Relaxed structures from a DFT study of these cases:
- C on Ga's site with added H near the interface of Al2O3 on GaN(0001)
- C on Ga's site near the interface of Al2O3 on GaN(0001)

They can include metastable forms and reference structures, such as a clean host or a free molecule. Learned potentials proposed many of the starting structures, and made any amorphous part.

A periodic cell (Al52CGa74H4N75O79, charge +2, net moment 1 μB), relaxed in r2SCAN:
285
Lattice="11.4785 0 0 -0.4415 11.47 0 -0.3313 -0.3754 23.6772" pbc="T T T"
N 7.86 5.503 0.047
N 0.794 10.095 0.042
N 8.739 2.465 0.11
N 2.526 4.013 0.089
N 10.951 4.795 0.132
N 6.539 0.181 0.229
N 0.336 1.698 0.186
N 4.75 6.27 0.168
N 6.963 8.559 0.155
N 3.907 9.371 0.19
N 1.684 7.07 0.257
N 10.045 7.838 0.299
N 9.152 10.894 0.288
Ga 5.161 1.492 0.664
Ga 2.159 2.2 0.69
Ga 7.355 3.744 0.666
Ga 4.314 4.476 0.745
Ga 2.547 10.635 0.731
Ga 8.299 0.742 0.84
Ga 10.472 3.016 0.758
Ga 1.224 5.251 0.794
Ga 9.573 6.011 0.798
Ga 6.554 6.757 0.765
Ga 3.485 7.58 0.806
Ga 0.342 8.366 0.826
Ga 5.672 9.838 0.814
Ga 10.964 11.348 0.781
Ga 8.683 9.09 0.879
N 5.191 1.46 2.663
N 2.113 2.219 2.667
N 10.501 2.989 2.718
N 7.399 3.746 2.679
N 4.311 4.506 2.717
N 1.229 5.278 2.747
N 6.533 6.803 2.736
N 2.547 10.642 2.704
N 10.952 11.396 2.733
N 8.287 0.711 2.776
N 9.611 6.031 2.759
N 3.442 7.577 2.755
N 0.357 8.347 2.776
N 8.723 9.106 2.811
N 5.655 9.873 2.76
Ga 3.437 0.96 3.319
Ga 0.356 1.72 3.336
Ga 5.644 3.233 3.321
Ga 2.553 3.99 3.341
Ga 7.839 5.514 3.35
Ga 4.768 6.287 3.343
Ga 3.876 9.376 3.344
Ga 6.509 0.204 3.354
Ga 8.727 2.502 3.357
Ga 10.941 4.763 3.365
Ga 1.68 7.057 3.369
Ga 10.056 7.819 3.367
Ga 6.955 8.584 3.393
Ga 0.8 10.141 3.368
Ga 9.178 10.904 3.373
N 6.519 0.204 5.316
N 3.432 0.972 5.288
N 0.351 1.726 5.305
N 8.741 2.492 5.328
N 5.649 3.252 5.296
N 2.546 4.003 5.315
N 10.94 4.767 5.337
N 7.851 5.54 5.319
N 4.769 6.31 5.313
N 1.674 7.058 5.345
N 10.061 7.83 5.344
N 3.877 9.379 5.309
N 0.792 10.149 5.324
N 9.181 10.905 5.336
N 6.967 8.608 5.355
Ga 11.384 -0.044 5.947
Ga 8.286 0.707 5.945
Ga 5.191 1.477 5.931
Ga 7.409 3.76 5.942
Ga 4.319 4.521 5.913
Ga 1.223 5.261 5.942
Ga 9.611 6.035 5.933
Ga 6.535 6.815 5.946
Ga 3.455 7.594 5.906
Ga 0.355 8.366 5.891
Ga 8.739 9.124 5.938
Ga 5.638 9.896 5.944
Ga 2.565 10.667 5.924
Ga 2.107 2.223 5.955
Ga 10.507 2.98 5.964
N -0.088 -0.047 7.908
N 8.293 0.691 7.913
N 5.184 1.489 7.887
N 2.096 2.233 7.931
N 10.517 2.978 7.94
N 7.425 3.778 7.906
N 4.311 4.547 7.872
N 9.62 6.054 7.926
N 6.543 6.841 7.913
N 3.437 7.607 7.896
N 0.37 8.372 7.883
N 8.771 9.121 7.938
N 5.636 9.904 7.909
N 2.565 10.676 7.876
N 1.207 5.275 7.958
Ga 1.68 7.074 8.342
Ga 10.093 7.835 8.393
Ga 6.508 0.235 8.537
Ga 8.734 2.476 8.529
Ga 5.641 3.27 8.49
Ga 2.58 4.001 8.534
Ga 4.769 6.324 8.491
Ga 6.975 8.643 8.507
Ga 3.862 9.405 8.515
Ga 0.811 10.164 8.488
Ga 3.434 0.976 8.564
Ga 0.353 1.702 8.621
Ga 10.896 4.756 8.575
Ga 7.848 5.56 8.556
Ga 9.201 10.921 8.56
N 5.633 3.311 10.417
N 4.734 6.374 10.425
N 0.882 10.356 10.405
N 6.472 0.276 10.491
N 3.417 0.986 10.524
N 8.726 2.477 10.475
N 2.602 4.019 10.508
N 7.843 5.59 10.532
N 10.53 7.663 10.536
N 6.987 8.692 10.452
N 3.826 9.408 10.47
N 9.228 10.927 10.518
N 0.352 1.665 10.626
N 10.854 4.72 10.569
N 1.449 7.115 10.589
C 0.254 7.504 10.674
Ga 7.383 3.746 11.058
Ga 4.38 4.59 11.098
Ga 1.173 5.088 11.086
Ga 6.508 6.89 11.102
Ga 5.607 9.967 11.066
Ga 8.244 0.728 11.175
Ga 5.157 1.575 11.17
Ga 2.13 2.229 11.236
Ga 10.457 2.89 11.177
Ga 3.543 7.681 11.166
Ga 8.591 9.33 11.235
Ga 2.578 10.686 11.231
Ga -0.074 -0.165 11.328
Ga 9.527 5.85 11.427
H 8.295 0.548 12.698
O 6.618 7.391 12.848
O 4.801 1.981 12.926
O 7.323 3.386 12.869
O 4.792 4.801 12.916
O 1.086 5.042 12.886
O 3.861 7.492 12.928
O 9.13 8.862 12.867
O 5.337 9.968 12.876
O 1.835 2.486 13.062
O 10.37 3.014 13.085
O -0.196 10.706 13.059
O 2.586 10.867 13.085
O 9.024 6.057 13.179
O 0.206 7.803 13.467
Al 8.177 7.638 13.735
Al 5.611 3.324 13.764
Al 8.699 2.897 13.922
Al 0.476 3.595 13.862
Al 5.324 8.364 13.857
Al 4.028 6.038 13.972
Al 4.175 10.864 13.958
Al 0.836 6.359 14.073
Al 10.699 9.176 14.051
Al 1.153 11.206 14.32
Al 2.84 2.439 14.562
O 8.648 1.295 14.714
O 2.457 6.127 14.822
O -0.304 5.141 14.87
O 6.975 8.615 14.866
O 5.526 0.467 14.997
O 4.135 3.633 15.002
Al 9.322 5.695 15.009
O 4.259 9.403 14.986
O 0.381 0.85 15.102
O 5.111 6.86 15.057
O 9.52 7.564 15.137
O 3.033 0.77 15.213
O 6.666 2.951 15.216
O 8.966 3.974 15.235
O 9.465 10.207 15.156
O 0.75 9.75 15.283
Al 10.135 0.474 15.356
O 1.374 3.154 15.402
Al 7.029 1.14 15.586
O 7.499 5.897 15.693
Al 7.998 9.617 15.949
Al 6.511 7.308 16.166
Al 7.442 4.18 16.338
Al 4.501 0.834 16.507
O 7.287 11.083 16.544
Al 0.611 1.948 16.641
Al 2.413 6.476 16.56
Al -0.167 5.014 16.674
Al 4.055 9.143 16.681
Al 4.339 3.963 16.752
O 10.318 1.379 16.85
O 0.734 6.448 16.9
O 2.562 8.21 16.851
Al 0.981 9.149 16.905
O 9.722 5.793 16.976
Al 9.6 7.583 17.062
O 7.952 8.268 17.116
O 6.155 1.414 17.196
O 3.816 2.361 17.276
O 5.916 4.496 17.396
O 5.307 8.03 17.361
O 10.765 8.883 17.423
O -0.054 3.497 17.531
O 3.233 5.204 17.454
O 3.964 10.748 17.457
O 8.499 3.788 17.806
Al 9.58 2.435 18.034
Al 7.16 0.35 18.076
O 1.514 1.367 18.099
O 1.556 9.857 18.494
Al 9.053 5.33 18.72
O 8.495 1.174 18.768
Al 3.294 2.313 18.968
O 9.693 7.204 19
Al 5.064 7.669 19.084
Al 10.274 9.303 19.113
Al 1.528 -0.022 19.219
Al 5.883 4.63 19.227
O 5.904 10.779 19.239
O -0.631 11.012 19.314
Al 0.3 3.449 19.418
O 2.12 3.66 19.358
Al 2.921 5.307 19.396
O 3.74 8.81 19.431
O 8.681 10.109 19.358
Al 4.089 10.651 19.365
O 10.566 2.172 19.526
O 10.71 4.947 19.456
O 4.642 6.005 19.452
O 1.671 6.635 19.461
O 3.392 0.605 19.608
Al 9.857 0.485 19.692
O 4.791 3.265 19.677
O 7.528 5.204 19.718
Al 1.937 8.44 19.66
Al -0.197 6.658 19.82
O 6.498 8.083 19.944
Al 7.111 9.676 19.865
O 0.106 8.494 20.08
O 1.575 -0.276 21.146
O 0.529 3.614 21.331
O 3.034 5.131 21.314
O 3.977 10.623 21.328
O 9.316 0.623 21.423
O 6.723 2.08 21.351
O 5.802 4.764 21.535
O 2.031 8.65 21.48
O 3.401 2.285 21.568
Al 5.231 2.933 21.557
O 8.959 3.857 21.587
O 10.781 6.316 21.563
O 7.235 9.756 21.638
Al 3.164 0.459 21.675
Al 7.599 5.131 21.653
O 8.02 6.919 21.736
O 4.826 7.644 21.75
O 10.026 9.263 21.752
Al 0.469 9.595 21.765
Al 8.343 2.13 21.892
Al 2.23 3.638 21.875
Al 10.602 4.52 21.923
Al 6.629 8.067 21.888
Al 4.475 5.896 21.974
Al 3.661 9.005 22.008
Al 9.628 7.526 22.144
Al 8.757 10.473 22.145
H -0.018 1.304 22.841
H 6.243 -0.222 22.884
H 1.348 6.723 22.913
N 3.093 0.517 23.655
N 5.26 2.872 23.657

A periodic cell (Al52CGa74H4N75O79, charge +2, net moment 1 μB), relaxed in r2SCAN:
285
Lattice="11.4785 0 0 -0.4415 11.47 0 -0.3313 -0.3754 23.6772" pbc="T T T"
N 7.852 5.497 0.044
N 8.733 2.461 0.114
N 2.523 4.005 0.061
N 10.944 4.785 0.132
N 0.792 10.085 0.058
N 6.534 0.175 0.231
N 0.331 1.693 0.186
N 4.746 6.263 0.177
N 6.957 8.556 0.156
N 3.902 9.364 0.191
N 1.677 7.065 0.274
N 10.039 7.835 0.32
N 9.147 10.897 0.286
Ga 5.155 1.486 0.665
Ga 2.156 2.199 0.684
Ga 7.345 3.738 0.672
Ga 4.306 4.464 0.74
Ga 2.549 10.631 0.733
Ga 8.29 0.739 0.847
Ga 10.466 3.008 0.765
Ga 1.223 5.233 0.783
Ga 9.563 5.997 0.797
Ga 6.552 6.752 0.77
Ga 3.486 7.574 0.81
Ga 0.336 8.359 0.844
Ga 5.666 9.834 0.819
Ga 10.958 11.347 0.783
Ga 8.67 9.097 0.878
N 5.185 1.45 2.664
N 2.109 2.207 2.665
N 10.495 2.978 2.721
N 7.39 3.733 2.679
N 4.305 4.493 2.711
N 1.225 5.256 2.737
N 6.531 6.793 2.735
N 2.55 10.635 2.707
N 10.944 11.392 2.735
N 8.281 0.702 2.779
N 9.601 6.009 2.755
N 3.447 7.568 2.756
N 0.35 8.335 2.816
N 8.709 9.104 2.809
N 5.647 9.865 2.762
Ga 3.436 0.955 3.332
Ga 0.352 1.717 3.348
Ga 5.638 3.22 3.331
Ga 4.77 6.269 3.35
Ga 1.701 7.018 3.339
Ga 10.012 7.796 3.335
Ga 0.804 10.161 3.348
Ga 6.503 0.195 3.365
Ga 8.719 2.492 3.369
Ga 2.554 3.972 3.35
Ga 10.937 4.748 3.374
Ga 7.827 5.496 3.36
Ga 6.942 8.574 3.401
Ga 3.875 9.367 3.359
Ga 9.168 10.899 3.386
N 6.514 0.192 5.321
N 3.423 0.952 5.3
N 0.349 1.708 5.312
N 8.735 2.48 5.332
N 5.641 3.234 5.3
N 2.542 3.99 5.316
N 10.938 4.754 5.334
N 7.843 5.523 5.319
N 4.762 6.293 5.31
N 1.68 7.034 5.341
N 10.038 7.808 5.342
N 6.961 8.592 5.35
N 3.871 9.366 5.316
N 0.789 10.137 5.344
N 9.177 10.892 5.34
Ga 0.343 8.329 5.561
Ga 4.315 4.506 5.932
Ga 3.461 7.58 5.932
Ga 11.368 -0.053 5.971
Ga 8.279 0.696 5.963
Ga 5.187 1.461 5.951
Ga 2.105 2.212 5.975
Ga 10.501 2.967 5.976
Ga 7.4 3.744 5.962
Ga 1.217 5.24 5.97
Ga 9.6 6.005 5.958
Ga 6.529 6.8 5.958
Ga 8.724 9.117 5.963
Ga 5.64 9.883 5.96
Ga 2.572 10.649 5.955
N -0.087 -0.07 7.92
N 8.293 0.678 7.92
N 5.176 1.466 7.903
N 2.094 2.216 7.944
N 10.514 2.965 7.942
N 7.411 3.752 7.919
N 4.309 4.528 7.882
N 1.209 5.26 7.937
N 9.602 6.019 7.911
N 6.542 6.825 7.91
N 3.443 7.589 7.879
N 8.76 9.106 7.913
N 5.636 9.893 7.913
N 2.551 10.649 7.901
Ga 5.63 3.248 8.521
Ga 4.775 6.31 8.506
Ga 1.756 6.993 8.527
Ga 6.972 8.629 8.53
Ga 3.873 9.377 8.537
Ga 6.51 0.219 8.567
Ga 3.429 0.955 8.586
Ga 0.342 1.69 8.629
Ga 8.734 2.462 8.554
Ga 2.569 3.995 8.556
Ga 10.902 4.751 8.587
Ga 7.835 5.534 8.577
Ga 9.974 7.772 8.563
N 0.356 8.318 8.638
Ga 0.816 10.206 8.566
Ga 9.19 10.896 8.579
C 0.37 8.307 10.198
N 4.72 6.377 10.433
N 6.481 0.271 10.514
N 3.348 0.904 10.541
N 8.741 2.467 10.49
N 5.618 3.28 10.451
N 2.548 4.08 10.519
N 7.862 5.602 10.546
N 1.488 7.254 10.522
N 10.377 7.85 10.52
N 7.06 8.676 10.464
N 3.872 9.395 10.47
N 0.743 9.789 10.512
N 9.226 10.898 10.52
N 0.346 1.582 10.62
N 10.873 4.739 10.555
Ga 1.153 5.347 11.043
Ga 7.404 3.753 11.064
Ga 4.358 4.591 11.084
Ga 6.498 6.9 11.095
Ga 3.407 7.663 11.123
Ga 8.876 9.121 11.1
Ga 5.663 9.94 11.085
Ga 8.277 0.685 11.193
Ga 5.116 1.525 11.182
Ga 2.098 2.251 11.177
Ga 10.483 2.905 11.164
Ga 2.505 10.541 11.207
Ga 9.631 6.059 11.317
Ga -0.509 11.186 11.313
H 8.328 0.588 12.723
O 7.317 3.355 12.872
O 4.806 4.787 12.916
O 1.048 5.135 12.865
O 6.581 7.402 12.858
O 3.858 7.525 12.901
O 9.104 8.939 12.918
O 5.307 10.031 12.881
O 4.726 1.952 12.961
O 1.837 2.511 12.997
O 10.41 3.017 13.091
O 9.098 6.158 13.145
O -0.25 10.733 13.114
O 2.53 10.793 13.058
Al 8.141 7.679 13.702
O 0.319 7.946 13.665
Al 5.615 3.306 13.757
Al 0.524 3.623 13.808
Al 5.287 8.434 13.829
Al 8.733 2.918 13.901
Al 4.083 6.078 13.911
Al 4.129 10.957 13.963
Al 0.898 6.36 14.135
Al 10.526 9.236 14.094
Al 1.161 11.124 14.296
Al 2.911 2.374 14.434
O 8.687 1.341 14.753
O 2.525 6.093 14.798
O -0.256 5.176 14.904
O 6.954 8.66 14.863
O 5.579 0.489 15.013
O 4.152 3.571 14.995
Al 9.355 5.75 14.958
O 4.24 9.467 14.98
O 3.12 0.691 15.117
O 5.088 6.901 15.071
O 9.526 7.635 15.14
O 6.676 2.979 15.222
O 8.954 4.049 15.182
O 0.705 9.585 15.249
O 9.442 10.273 15.228
O 0.484 0.689 15.281
O 1.415 3.069 15.31
Al 10.177 0.532 15.402
Al 7.059 1.189 15.602
O 7.521 5.965 15.705
Al 7.954 9.666 15.952
Al 6.495 7.352 16.15
Al 7.444 4.237 16.296
Al 4.543 0.85 16.506
Al 2.536 6.504 16.509
O 7.279 11.127 16.573
Al 0.689 2.03 16.662
Al 4.327 3.935 16.73
Al -0.097 5.172 16.701
O 0.787 6.706 16.714
Al 4.101 9.202 16.674
O 10.36 1.597 16.796
O 2.673 8.212 16.841
Al 0.958 8.851 16.902
O 9.769 5.855 16.984
Al 9.536 7.627 17.062
O 7.917 8.325 17.125
O 6.169 1.467 17.218
O 3.801 2.341 17.276
O 5.9 4.512 17.368
O 3.193 5.176 17.438
O 5.328 8.074 17.371
O 10.724 8.888 17.431
O 0.196 3.669 17.523
O 4 10.781 17.482
O 8.506 3.848 17.773
Al 9.502 2.457 18.04
Al 7.136 0.37 18.094
O 1.537 1.403 18.146
O 1.525 9.779 18.447
Al 9.047 5.368 18.724
O 8.501 1.172 18.76
Al 3.279 2.294 18.972
O 9.657 7.219 19.028
Al 5.066 7.681 19.081
Al 10.283 9.333 19.113
Al 1.552 -0.062 19.175
Al 5.874 4.631 19.198
O 5.918 10.789 19.267
O -0.621 11.044 19.277
Al 0.321 3.49 19.391
O 2.153 3.662 19.429
Al 2.917 5.317 19.395
O 4.633 6.011 19.416
O 1.633 6.636 19.411
O 8.699 10.132 19.39
Al 4.109 10.649 19.39
O 10.561 2.227 19.465
O 10.697 4.973 19.456
O 3.74 8.815 19.454
O 3.391 0.575 19.61
Al 9.881 0.517 19.692
O 4.803 3.256 19.667
O 7.515 5.204 19.713
Al 1.933 8.437 19.667
Al -0.234 6.678 19.855
O 6.498 8.088 19.95
Al 7.126 9.676 19.87
O 0.092 8.502 20.097
O 1.579 -0.313 21.132
O 6.727 2.072 21.343
O 0.513 3.621 21.319
O 3.024 5.165 21.314
O 3.981 10.616 21.345
O 9.339 0.645 21.42
Al 5.233 2.927 21.546
O 5.79 4.763 21.536
O 2.027 8.618 21.488
O 3.404 2.274 21.555
O 8.949 3.858 21.584
Al 7.586 5.13 21.65
O 10.771 6.319 21.586
O 7.241 9.758 21.643
Al 3.156 0.447 21.672
O 8.015 6.917 21.743
Al 2.228 3.639 21.831
O 4.828 7.636 21.752
O 10.027 9.264 21.774
Al 0.469 9.579 21.779
Al 8.339 2.135 21.903
Al 10.592 4.515 21.927
Al 6.626 8.07 21.891
Al 4.472 5.894 21.991
Al 3.659 8.993 22.008
Al 8.761 10.485 22.14
Al 9.616 7.531 22.165
H -0.027 1.303 22.842
H 6.238 -0.229 22.887
H 1.339 6.728 22.93
N 3.086 0.511 23.651
N 5.256 2.863 23.651

A periodic cell (Al52CGa74H4N75O79, charge +3), relaxed in r2SCAN:
285
Lattice="11.4785 0 0 -0.4415 11.47 0 -0.3313 -0.3754 23.6772" pbc="T T T"
N 0.793 10.095 0.04
N 8.736 2.468 0.111
N 2.526 4.01 0.084
N 10.949 4.796 0.117
N 7.86 5.503 0.051
N 6.538 0.182 0.226
N 0.333 1.698 0.181
N 4.752 6.268 0.162
N 1.685 7.07 0.249
N 6.964 8.558 0.154
N 3.908 9.371 0.182
N 10.043 7.84 0.297
N 9.148 10.896 0.283
Ga 5.155 1.492 0.662
Ga 2.156 2.2 0.685
Ga 7.35 3.748 0.666
Ga 4.307 4.481 0.741
Ga 2.544 10.634 0.724
Ga 8.297 0.744 0.838
Ga 10.471 3.022 0.75
Ga 1.219 5.253 0.784
Ga 9.574 6.016 0.793
Ga 6.551 6.761 0.764
Ga 3.484 7.582 0.798
Ga 0.34 8.367 0.82
Ga 5.669 9.839 0.808
Ga 10.961 11.349 0.775
Ga 8.682 9.094 0.875
N 5.191 1.457 2.662
N 2.114 2.215 2.663
N 10.503 2.988 2.713
N 7.4 3.745 2.678
N 4.311 4.504 2.711
N 1.231 5.275 2.738
N 6.535 6.801 2.733
N 3.444 7.573 2.747
N 2.549 10.637 2.697
N 10.953 11.394 2.727
N 8.288 0.709 2.772
N 9.616 6.029 2.755
N 0.359 8.343 2.768
N 8.725 9.105 2.806
N 5.656 9.87 2.754
Ga 3.439 0.951 3.323
Ga 0.358 1.714 3.341
Ga 5.648 3.226 3.326
Ga 2.555 3.983 3.344
Ga 4.772 6.282 3.347
Ga 3.88 9.37 3.347
Ga 6.513 0.198 3.359
Ga 8.732 2.497 3.362
Ga 10.946 4.758 3.371
Ga 7.846 5.511 3.354
Ga 1.683 7.053 3.372
Ga 10.06 7.816 3.371
Ga 6.961 8.581 3.397
Ga 0.803 10.135 3.369
Ga 9.182 10.9 3.378
N 6.522 0.203 5.313
N 3.433 0.969 5.285
N 0.353 1.723 5.303
N 8.744 2.491 5.324
N 5.651 3.25 5.292
N 2.549 4.002 5.311
N 10.944 4.765 5.335
N 7.855 5.539 5.316
N 4.771 6.309 5.309
N 1.677 7.057 5.338
N 10.065 7.829 5.338
N 3.878 9.377 5.304
N 0.794 10.147 5.316
N 9.183 10.903 5.334
N 6.97 8.606 5.35
Ga 5.191 1.475 5.938
Ga 7.412 3.761 5.949
Ga 4.32 4.522 5.921
Ga 9.615 6.038 5.943
Ga 3.454 7.593 5.915
Ga 0.357 8.367 5.905
Ga 8.742 9.122 5.947
Ga 2.563 10.662 5.933
Ga 11.388 -0.048 5.959
Ga 8.288 0.706 5.953
Ga 2.108 2.222 5.964
Ga 10.51 2.979 5.973
Ga 1.225 5.264 5.953
Ga 6.536 6.816 5.953
Ga 5.639 9.895 5.951
N -0.086 -0.048 7.908
N 8.297 0.691 7.91
N 5.186 1.488 7.885
N 2.099 2.233 7.928
N 10.521 2.977 7.938
N 7.429 3.777 7.904
N 4.315 4.546 7.87
N 9.625 6.055 7.925
N 6.546 6.84 7.91
N 3.439 7.606 7.894
N 0.375 8.375 7.878
N 8.775 9.117 7.936
N 5.641 9.902 7.906
N 2.568 10.675 7.873
N 1.211 5.278 7.956
Ga 1.682 7.08 8.364
Ga 10.103 7.836 8.411
Ga 6.512 0.232 8.544
Ga 8.739 2.473 8.536
Ga 5.645 3.268 8.497
Ga 2.583 3.999 8.542
Ga 4.772 6.324 8.498
Ga 6.981 8.642 8.515
Ga 3.865 9.406 8.523
Ga 0.819 10.168 8.542
Ga 3.435 0.971 8.574
Ga 0.358 1.697 8.633
Ga 10.901 4.755 8.582
Ga 7.853 5.559 8.563
Ga 9.206 10.918 8.568
N 5.637 3.31 10.416
N 4.735 6.376 10.425
N 0.875 10.291 10.422
N 6.478 0.276 10.491
N 3.424 0.988 10.524
N 8.729 2.477 10.475
N 2.604 4.019 10.508
N 7.846 5.59 10.531
N 10.53 7.652 10.534
N 6.99 8.691 10.453
N 3.83 9.411 10.468
N 9.232 10.929 10.518
N 0.356 1.667 10.623
N 10.857 4.716 10.568
N 1.451 7.115 10.583
C 0.259 7.523 10.671
Ga 7.387 3.747 11.062
Ga 4.383 4.591 11.1
Ga 1.175 5.092 11.087
Ga 6.509 6.89 11.107
Ga 5.606 9.968 11.067
Ga 8.252 0.726 11.179
Ga 5.162 1.571 11.175
Ga 2.131 2.224 11.241
Ga 10.46 2.885 11.183
Ga 3.539 7.686 11.168
Ga 8.594 9.334 11.239
Ga 2.538 10.671 11.221
Ga -0.482 11.267 11.308
Ga 9.533 5.856 11.425
H 8.295 0.55 12.702
O 4.807 1.986 12.924
O 7.328 3.388 12.87
O 4.799 4.805 12.912
O 1.085 5.051 12.885
O 6.622 7.391 12.85
O 3.862 7.489 12.927
O 9.134 8.868 12.87
O 5.344 9.964 12.874
O 1.834 2.495 13.065
O 10.37 3.019 13.086
O -0.202 10.728 13.071
O 2.587 10.878 13.079
O 9.028 6.06 13.176
O 0.202 7.812 13.471
Al 8.182 7.641 13.736
Al 5.613 3.329 13.762
Al 8.703 2.897 13.923
Al 0.473 3.603 13.861
Al 5.326 8.361 13.856
Al 4.177 10.86 13.945
Al 4.027 6.036 13.974
Al 10.704 9.199 14.046
Al 0.836 6.366 14.073
Al 1.157 11.217 14.318
Al 2.834 2.45 14.568
O 8.649 1.296 14.717
O 2.455 6.133 14.824
O -0.307 5.149 14.867
O 6.976 8.615 14.868
O 5.524 0.463 14.99
O 4.129 3.648 14.996
Al 9.32 5.693 15.005
O 4.256 9.402 14.979
O 0.385 0.855 15.117
O 5.11 6.859 15.059
O 9.517 7.558 15.14
O 3.028 0.782 15.216
O 6.662 2.952 15.215
O 8.968 3.973 15.238
O 9.468 10.208 15.163
O 0.756 9.758 15.282
Al 10.137 0.476 15.36
O 1.366 3.167 15.408
Al 7.026 1.139 15.58
O 7.501 5.896 15.696
Al 7.998 9.618 15.95
Al 6.511 7.308 16.165
Al 7.442 4.18 16.334
Al 4.498 0.834 16.495
O 7.284 11.084 16.544
Al 0.607 1.956 16.645
Al 2.411 6.478 16.561
Al 4.336 3.97 16.744
Al -0.164 5.012 16.667
Al 4.054 9.144 16.672
O 10.317 1.382 16.858
O 0.735 6.443 16.909
O 2.562 8.211 16.859
Al 0.983 9.153 16.902
O 9.725 5.789 16.985
Al 9.601 7.58 17.056
O 7.954 8.271 17.121
O 6.148 1.415 17.19
O 3.812 2.366 17.263
O 5.911 4.502 17.389
O 5.306 8.033 17.361
O 10.769 8.879 17.422
O -0.056 3.505 17.542
O 3.232 5.206 17.461
O 3.959 10.748 17.453
O 8.49 3.788 17.81
Al 9.567 2.434 18.037
Al 7.152 0.351 18.07
O 1.521 1.387 18.116
O 1.557 9.862 18.496
Al 9.05 5.33 18.718
O 8.484 1.173 18.774
Al 3.265 2.306 18.941
O 9.693 7.202 19.007
Al 5.061 7.67 19.079
Al 10.273 9.304 19.104
Al 1.524 -0.02 19.221
Al 5.877 4.63 19.209
O 5.9 10.778 19.236
O -0.633 11.015 19.307
Al 0.293 3.443 19.418
O 2.115 3.662 19.374
Al 2.916 5.309 19.392
O 3.74 8.81 19.445
O 8.684 10.109 19.375
Al 4.085 10.653 19.355
O 10.555 2.171 19.53
O 10.694 4.938 19.495
O 4.64 6.007 19.465
O 1.665 6.637 19.466
O 3.389 0.607 19.613
Al 9.852 0.484 19.689
O 4.785 3.265 19.671
O 7.519 5.204 19.717
Al 1.934 8.441 19.656
Al -0.199 6.66 19.821
O 6.495 8.082 19.945
Al 7.106 9.677 19.86
O 0.102 8.502 20.083
O 1.571 -0.274 21.149
O 0.523 3.597 21.338
O 3.027 5.134 21.317
O 3.98 10.628 21.331
O 9.312 0.627 21.425
O 6.708 2.066 21.368
Al 5.218 2.934 21.526
O 5.799 4.755 21.545
O 2.027 8.649 21.481
O 3.405 2.285 21.58
O 8.945 3.855 21.589
Al 7.593 5.13 21.633
O 10.787 6.325 21.571
O 7.226 9.756 21.638
Al 3.165 0.459 21.658
O 8.017 6.915 21.74
O 4.828 7.643 21.757
O 10.023 9.264 21.761
Al 0.464 9.593 21.752
Al 8.337 2.129 21.883
Al 2.227 3.634 21.857
Al 10.596 4.523 21.89
Al 6.627 8.066 21.875
Al 4.475 5.895 21.956
Al 3.661 9.005 21.989
Al 9.625 7.529 22.137
Al 8.751 10.473 22.133
H -0.018 1.306 22.835
H 6.237 -0.218 22.88
H 1.347 6.723 22.905
N 3.093 0.515 23.654
N 5.261 2.87 23.663
